DFT results

formula	symmetry	functional	remark	result
Nb2Co2GaSb	I-42d	DFT-r2SCAN	signs depend on the cell's orientation	piezoelectric strain coefficient (d14) 11.6 pC/N; piezoelectric strain coefficient (d36) 11.7 pC/N
MgAl2Te2Se2	C2	r2SCAN+rVV10 and r2SCAN	-	strongest Raman line 105 cm-1; strongest Raman line percent of area 47; strongest Raman line efficiency 1500 ×10⁻⁹ per cm per sr; total Raman efficiency 3200 ×10⁻⁹ per cm per sr; mean electronic permittivity 5.69